At the DFT (r2SCAN) level, La3Pt2Sn3 (No. 63) shows a heat of formation of -0.92 eV atom⁻¹.
According to DFT-PBE, CaBe2Ge2 (No. 129) has a heat of formation of -0.26 eV atom⁻¹.
According to DFT-PBE, EuNi2B6 (No. 65) has a heat of formation of -0.33 eV atom⁻¹.
At the r2SCAN+rVV10 level, CuFeGeO4 (Imma) shows a heat of formation of -1.44 eV atom⁻¹.
At the DFT (r2SCAN) level, BaCdZnBi2 (Pnma) (no spin) shows a heat of formation of -0.51 eV atom⁻¹.
According to DFT (r2SCAN), Rb2LiScF6 (No. 186) has a heat of formation of -3.59 eV atom⁻¹.
At the r2SCAN+U level, Cs9Ni8O17 (No. 8) shows a heat of formation of -1.22 eV atom⁻¹.
According to r2SCAN+rVV10, KVSe2 (Immm) has a heat of formation of -1.09 eV atom⁻¹.
According to DFT (r2SCAN), OsSi2P4 (No. 36) has a heat of formation of -0.37 eV atom⁻¹.
At the PBE0 level, RbAlW2O8 (P-3m1) shows a heat of formation of -2.40 eV atom⁻¹.
According to DFT (r2SCAN), Rb3Au8Sn6 (No. 12) has a heat of formation of -0.24 eV atom⁻¹.
According to DFT (r2SCAN), Cs2SrF4 (No. 55) has a heat of formation of -3.41 eV atom⁻¹.
According to DFT-PBE, Mg2RuH4 (No. 63) has a heat of formation of -0.33 eV atom⁻¹.
At the DFT (r2SCAN) level, V2MoB6 (No. 191) shows a heat of formation of -0.60 eV atom⁻¹.
According to DFT-PBE, LiBH4 (No. 9) has a heat of formation of -0.33 eV atom⁻¹. Experimentally, LiBH4 (Pnma) has a formation enthalpy of -194 kJ/mol.
At the DFT (r2SCAN) level, K5Se3 (No. 87) shows a heat of formation of -1.25 eV atom⁻¹.
According to r2SCAN+rVV10, CsBi2CdO6 (No. 2) has a heat of formation of -1.19 eV atom⁻¹.
According to DFT-PBE, Ca3Ni (No. 62) has a heat of formation of -0.08 eV atom⁻¹.
According to PBE+U, SrMn2O4 (No. 40) has a heat of formation of -2.29 eV atom⁻¹.
According to DFT (r2SCAN), TlOF (No. 29) has a heat of formation of -1.35 eV atom⁻¹.
According to rev-vdW-DF2, BaPbO2 (No. 9) has a heat of formation of -2.02 eV atom⁻¹.
At the DFT (r2SCAN) level, NaCoGeO4 (No. 2) (no spin) shows a heat of formation of -1.73 eV atom⁻¹.
According to DFT (r2SCAN), Sc2Ti2PtB5 (No. 63) has a heat of formation of -1.02 eV atom⁻¹.
According to DFT (r2SCAN), TlBiF6 (No. 225) has a heat of formation of -2.06 eV atom⁻¹.